Computed values

formula & system & method & In–Br Wiberg bond index & lowest In–H2O bond order (Wiberg) & highest WBI among the In–H2O bonds \\
\hline
aqueous [InBr(H2O)5]²⁺ & octahedral, singlet & ωB97M-V/SMD//B3LYP-D4 with no outer waters & 0.82 & 0.29 & 0.30 \\